Calculated properties

a Si vacancy with added 4 H near the interface of Si2N2O on Si(001), 3.5 Å into the Si from interface 1; DFT-HSE06 (remark: one site in one model; not checked against measurements); binding energy (positive if bound) relative to 4 free H atoms (Fermi level at the CBM of Si) 12.56 eV
near-interface Si vacancy bearing 4 H atoms in the HfO2/Si(001) stack, 3.1 Å into the Si from interface 1, the upper (001) face of Si against HfO2; HISS (remark: one site in one model; includes a wider rearrangement of the stack; its rebonding leaves an atom further out short of a bond; its depth differs with its charge; not checked against measurements); binding energy (positive if bound) relative to 4 free H atoms (charge +2 before and after) 11.11 eV; binding energy (positive if bound) relative to 4 free H atoms (Fermi level at the VBM of Si) 11.11 eV; binding energy (positive if bound) relative to 4 free H atoms (Fermi level at mid-gap of Si) 11.48 eV